At the r²SCAN+D3(BJ) level, NbS6TiV (space group Cm) (-2.25% uniaxial strain parallel to [010]) shows a maximum spin magnetic moment on a single atom of 1.216 Bohr magnetons.